amorphous multicomponent oxide with In, Ga and Zn cations in a mole ratio of 1:1:2, Zn atom (bonded to 4 O; 3.69 Å from the defect) at an O vacancy holding one H (charge -1; as H on metal; the missing O was bonded to 2 In and 2 Zn; nearest metals Zn at 1.6 Å, In at 1.9 Å, Zn at 2.3 Å, In at 2.8 Å and Zn at 3.5 Å)
functional: r²SCAN
remark: not checked against measurements; a learned potential made the glass; metals trap two of the electrons, and in HSE06 such forms are almost never as stable as charge +1; without the cell's charged background, about 0.2 eV higher per unit of positive charge; with the core hole its sign may differ
initial-state Zn 1s binding-energy shift (relative to its element's mean in the defect-free film): -0.20 eV
initial-state Zn 1s binding-energy shift (relative to the same atom without the defect): -0.09 eV